DFT results

non-crystalline Al₂O₃ layer over a non-crystalline InGaZnO₄ underlayer, added Cl atom (bonded to 1 O at 1.65 Å and 1 In at 2.85 Å with an angle of 92°; 2.9 Å into the amorphous InGaZnO4 from the interface) at an O vacancy with added 2 Cl (charge +2; 1.2 Å into the amorphous InGaZnO4 from the interface) in a stack by HSE06 hybrid DFT (remark: one small model of the interface; includes a wider rearrangement of the stack) -> q_IAO(Cl) in the ground state 0.33 e
a-HfO₂/1L-MoS₂ heterostructure, added Cl atom (bonded to 3 Mo at 2.45 to 2.46 Å; 1.5 Å into the monolayer MoS2 from the interface) at Cl on S's site with added H (charge +2; 0.6 Å into the monolayer MoS2 from the interface) in a stack by HSE06 on HSE06+D3(BJ) geometries (remark: one small model of the interface) -> q_IAO(Cl) in the ground state -0.06 e